DFT results

At the r²SCAN level, Ce2Fe2O3S2 (I4/mmm) shows an average volume per atom of 15 Å3/atom.

According to r²SCAN, Ca2ScAu2 (P4/mbm) has an average volume per atom of 25 Å3/atom.

At the r2SCAN+U level, Mg$_2$NiNb$_2$O$_8$ (C2/c, monoclinic) shows an average volume per atom of 11 Å3/atom.

According to r²SCAN, Pd$_3$Ag (Pmm2, orthorhombic) has an average volume per atom of 16 Å3/atom.